When Sc5Co in C2/m, No. 12 (+0.5% (001) biaxial strain) is calculated with r²SCAN, the V/N is 21.7 Å³/atom. When MnSn3O8 in R-3m is calculated with rev-vdW-DF2, the V/N is 12.4 Å³/atom. We ran PBEsol on Ti6Ga2Se in Fm-3m, No. 225 and found that its V/N is 17.3 Å³/atom. When chalcopyrite CdGeAs2 (at 2 GPa) is calculated with r²SCAN, the V/N is 24.6 Å³/atom.